1. MgAl2O4 (Fd-3m, no. 227), spinel, (111)[-1-12] shear, all other stress components relaxed: r2SCAN meta-GGA strain normal to the plane (at 1.4% shear strain) 0.0 %, strain normal to the plane (at 3.5% shear strain) 0.0 %, strain normal to the plane (at 7% shear strain) 0.1 %, strain normal to the plane (at 10.5% shear strain) 0.3 %, strain normal to the plane (at 14% shear strain) 0.6 %, strain normal to the plane (at 17.5% shear strain) 1.0 %
2. RuSi (Pm-3m, no. 221), shear plane (110), shear direction [001], constant isotropic confining pressure 4 GPa, all other stresses relaxed, stress and strain zeroed after pressurization: r2SCAN meta-GGA (remark: past the first instability in r2SCAN) strain normal to the plane (at 35% shear strain) 9.8 %
3. CdS (P63mc, no. 186), wurtzite phase, under pure shear stress on the (0001) plane in the [1-100] direction: r2SCAN meta-GGA strain normal to the plane (at 21% shear strain) -0.2 %, strain normal to the plane (at 24.5% shear strain) -0.5 %, strain normal to the plane (at 28% shear strain) -0.8 %, strain normal to the plane (at 31.5% shear strain) -1.2 %, strain normal to the plane (at 35% shear strain) -1.4 %
4. CoAl (Pm-3m, no. 221), (001)[100] shear loading, all other σ_ij = 0: r2SCAN meta-GGA (remark: run without spin, though a magnetic state lies lower at the highest stress) strain normal to the plane (at 21% shear strain) 3.6 %, strain normal to the plane (at 24.5% shear strain) 5.6 %, strain normal to the plane (at 28% shear strain) 8.0 %, strain normal to the plane (at 31.5% shear strain) 11.0 %, strain normal to the plane (at 35% shear strain) 14.9 %
5. BaTiO3 (P4mm), tetragonal perovskite structure, in shear on (011) along [100], other stresses relaxed: r2SCAN meta-GGA (remark: in r2SCAN the structure is unstable, or nearly so, even before it's strained) strain normal to the plane (at 1.4% shear strain) -0.4 %, strain normal to the plane (at 1.92% shear strain) -0.3 %, strain normal to the plane (at 2.4% shear strain) -0.3 %, strain normal to the plane (at 3.5% shear strain) -0.2 %, strain normal to the plane (at 7% shear strain) 0.2 %, strain normal to the plane (at 10.5% shear strain) 1.3 %
6. In (I4/mmm, no. 139), bct, sheared along [1-11] on (011), all other stress components zero: r2SCAN meta-GGA (remark: in r2SCAN the structure is unstable, or nearly so, even before it's strained) strain normal to the plane (at 7.9% shear strain) 2.8 %, strain normal to the plane (at 8.8% shear strain) 3.3 %, strain normal to the plane (at 10.5% shear strain) 4.8 %
7. HfN (Fm-3m), in shear on (110) along [1-10], other stresses relaxed: r2SCAN meta-GGA (remark: past the first instability in r2SCAN) strain normal to the plane (at 10.5% shear strain) 1.9 %, strain normal to the plane (at 14% shear strain) 3.9 %, strain normal to the plane (at 16.2% shear strain) 5.2 %, strain normal to the plane (at 17.5% shear strain) 6.0 %, strain normal to the plane (at 19.2% shear strain) 7.1 %, strain normal to the plane (at 21% shear strain) 8.0 %
8. HfC (Fm-3m), in shear on (001) along [110], other stresses relaxed: r2SCAN meta-GGA strain normal to the plane (at 1.4% shear strain) 0.0 %, strain normal to the plane (at 3.5% shear strain) 0.0 %, strain normal to the plane (at 7% shear strain) 0.1 %, strain normal to the plane (at 10.5% shear strain) 0.3 %, strain normal to the plane (at 14% shear strain) 0.6 %, strain normal to the plane (at 17.5% shear strain) 1.0 %
9. Re (P63/mmc, no. 194), (10-10)[-12-10] shear loading, all other σ_ij = 0: r2SCAN meta-GGA (remark: in r2SCAN the structure is unstable, or nearly so, even before it's strained) strain normal to the plane (at 15.6% shear strain) 4.1 %, strain normal to the plane (at 17.5% shear strain) 4.8 %, strain normal to the plane (at 21% shear strain) 5.9 %
10. ScN (Fm-3m, no. 225), (001)[110] shear loading, all other σ_ij = 0: r2SCAN meta-GGA strain normal to the plane (at 1.4% shear strain) 0.0 %, strain normal to the plane (at 3.5% shear strain) 0.1 %, strain normal to the plane (at 7% shear strain) 0.3 %, strain normal to the plane (at 10.5% shear strain) 0.6 %, strain normal to the plane (at 14% shear strain) 1.1 %, strain normal to the plane (at 17.5% shear strain) 1.9 %
11. Al3Sc (Pm-3m), L12 structure, in shear on (111) along [-1-12], other stresses relaxed: r2SCAN meta-GGA strain normal to the plane (at 1.4% shear strain) 0.0 %, strain normal to the plane (at 3.5% shear strain) 0.1 %, strain normal to the plane (at 7% shear strain) 0.5 %, strain normal to the plane (at 10.5% shear strain) 1.3 %, strain normal to the plane (at 14% shear strain) 2.6 %, strain normal to the plane (at 17.5% shear strain) 4.0 %
12. GaAs (F-43m, no. 216), ordered alloy formed by replacing 1 out of every 8 Ga atoms with Ge, charge-neutral Ga7GeAs8 cell with F-43m symmetry, sheared on the (111) plane in the [11-2] direction, remaining stresses relaxed to zero: r2SCAN meta-GGA strain normal to the plane (at 42% shear strain) -1.5 %, strain normal to the plane (at 45.5% shear strain) -2.1 %, strain normal to the plane (at 49% shear strain) -2.7 %
13. RuO2 (P42/mnm, no. 136), rutile-type, [010] shear of (001) planes, otherwise stress-free: r2SCAN meta-GGA strain normal to the plane (at 35.9% shear strain) -1.8 %, strain normal to the plane (at 36.8% shear strain) -2.5 %, strain normal to the plane (at 38.5% shear strain) -4.2 %
14. SiC (F-43m, no. 216), (110)[001] shear loading, all other σ_ij = 0: r2SCAN meta-GGA strain normal to the plane (at 1.4% shear strain) 0.0 %, strain normal to the plane (at 3.5% shear strain) 0.0 %, strain normal to the plane (at 7% shear strain) 0.2 %, strain normal to the plane (at 10.5% shear strain) 0.4 %, strain normal to the plane (at 14% shear strain) 0.8 %, strain normal to the plane (at 17.5% shear strain) 1.5 %